Crystal; Symmetry; Method; Imaginary part of the interband dielectric function at 0.5 eV; Imaginary part of the interband dielectric function at 0.75 eV; Imaginary part of the interband dielectric function at 1 eV; Imaginary part of the interband dielectric function at 1.25 eV; Imaginary part of the interband dielectric function at 1.5 eV; Imaginary part of the interband dielectric function at 2 eV
La4Se5Y; I4/m; r2SCAN+rVV10; 19; 6.5; 3.4; 2.6; 2.4; 2.3
PtY2Zn2; C2/m; DFT-r2SCAN; 80; 48; 36; 28; 22; 13
Ca3YGa4; P4/mmm; DFT-r2SCAN; 37; 24; 22; 20; 18; 20
Ba2CdGa7; P-4m2; DFT-r2SCAN; 79; 40; 24; 23; 24; 25